Compound	Symmetry	Case	experiment	Functional	Remark	Result
Al1 Mn2 Pt1	I4/mmm, tetragonal	-	-	r²SCAN	-	V/N 14.7 Å3/atom
Ni1 V2	Cmmm, orthorhombic	-	-	r²SCAN	-	ΔHf -0.19 eV/atom
bcc Cr	-	-	bulk modulus = 160.2 GPa	r²SCAN	-	bulk modulus B 108 GPa
Nb2 O4 Ti1	P1, triclinic	-	-	r2SCAN+U	-	net magnetization 0.00 μB/atom
B28 C3	P1, triclinic	-	-	HSE06	-	calculated smallest direct band-gap energy Eg,dir 2.84 eV
(0001)-oriented Ge2 O6 Tc1 surface	P-31m, trigonal	-	-	r²SCAN	may be polar	surface energy σ 2.67 J m-2
O4 Pd1 Sc2	Cmce, orthorhombic	-	-	r²SCAN	-	mass density 5.06 g/cm³; E_hull (compound itself excluded from the hull) 97 meV per atom; crystal binding energy relative to isolated atoms 6.19 eV/atom
Al8 Cu23 Mg1	Fm-3m, cubic	-	-	r²SCAN	-	V/N 12.3 Å3/atom
pucherite (BiVO4)	-	-	density = 6.63 g/cm³ (pucherite, calculated from unit cell, X-ray)	r²SCAN	-	mass density 6.74 g/cm³; E_hull (compound itself excluded from the hull) 8 meV per atom; crystal binding energy relative to isolated atoms 5.16 eV/atom
BaSiF6	R-3m	-	-	diffusion Monte Carlo on cohesion (with LDA's fixed nodes, against r2SCAN+rVV10)	-	DMC correction to the cohesive energy -0.03 eV/atom
Si4 Ti1 V1	F222, orthorhombic	-	-	r²SCAN	-	net magnetization 0.00 μB/atom
As1 Cu1 Fe1 I1	P21/m, monoclinic	-	-	r2SCAN+rVV10	-	ΔHf -0.04 eV/atom
beta-TlB3O5	-	-	-	r2SCAN+rVV10	-	calculated bandgap 4.43 eV
(210)-oriented Cu1 Ir1 Th1 surface	Pnma, orthorhombic	-	-	r²SCAN	-	surface energy σ 1.25 J m-2
O5 Pt1 Y2	P21/c, monoclinic	-	-	r²SCAN	-	net magnetization 0.00 μB/atom
TiGe2N4	R-3m	-	-	r²SCAN	-	V/N 11.8 Å3/atom
Pd2AuGaO5	C2/m	-	-	r²SCAN	-	V/N 12.3 Å3/atom
SnNb2O6	C2/c	-	-	r²SCAN	-	net magnetization 0.00 μB/atom
Ga2 S5 Si1	C2221, orthorhombic	-	-	r2SCAN+rVV10	-	calculated bandgap 2.28 eV
chalcopyrite LiInSe2	-	light: 450, lifetime: 1, gap: HSE06, bands: semilocal	-	a photovoltaic cell's simulation (drift-diffusion, with HSE06's gap and AMSET on r2SCAN's bands)	-	ηPV (450 nm laser illumination) 62.8 %; Voc under 450 nm laser irradiation 2.06 V; Jsc/Pin (450 nm laser) 348 mA/W; fill factor under 450 nm laser illumination 87 %
Au1 Cr1 F3	Cm, monoclinic	-	-	r2SCAN+U	-	ΔHf -2.36 eV/atom
NiTaO4	I41md	-	-	HSE06	-	calculated bandgap 2.38 eV
Ag3VO4	I-43d	no spin	-	r²SCAN	-	mass density 4.93 g/cm³
B1 Cs1 F1 O4 P1	P213, cubic	wavelength: 589	-	HSE06 with independent particles, at 589 nm	-	refractive index n at 589 nm from the HSE06 band structure (below the direct band gap) 1.56; Δn at 589 nm (HSE06 bands, for hν < direct Eg) 0.000
In1 O6 Rh1 V1	Pc, monoclinic	-	-	r²SCAN	-	mass density 6.25 g/cm³; E_hull (compound itself excluded from the hull) 74 meV per atom; crystal binding energy relative to isolated atoms 5.05 eV/atom; Fermi-level density of states 0.11 per eV per atom
FeN	P42/mnm	(210) surface	-	r²SCAN	perhaps lowered by a distortion	surface energy σ 1.72 J m-2
Ga1 Mn3 Si1 Te6	P31c, trigonal	double counting: fixed, bands: r2scan, kelvin: 600	-	r2SCAN+DMFT at 600 K with a fixed double counting	-	magnetic-ion contribution to the states at the poorer edge of the DMFT gap (0 if there is no gap or a wide band sets it) 0.00 %; DMFT average long-lived local moment per Mn atom 4.28 Bohr magnetons
Be1 Si5 Sr1	P21/c, monoclinic	-	-	r²SCAN	-	V/N 18.8 Å3/atom
P4 Ru3	C2/m, monoclinic	-	-	r2SCAN+rVV10	-	mass density 7.27 g/cm³; E_hull (compound itself excluded from the hull) 41 meV per atom; crystal binding energy relative to isolated atoms 5.52 eV/atom; Fermi-level density of states 0.19 per eV per atom
B3 S6 Sc1	Pa-3, cubic	-	-	r2SCAN+rVV10	-	V/N 16.2 Å3/atom
Ba1 C1 V1	P2/c, monoclinic	-	-	r²SCAN	-	mass density 4.17 g/cm³; E_hull (compound itself excluded from the hull) 85 meV per atom; crystal binding energy relative to isolated atoms 5.11 eV/atom; Fermi-level density of states 0.52 per eV per atom
Ga5 O4 Ti1	P21/c, monoclinic	-	-	r²SCAN	-	V/N 14.4 Å3/atom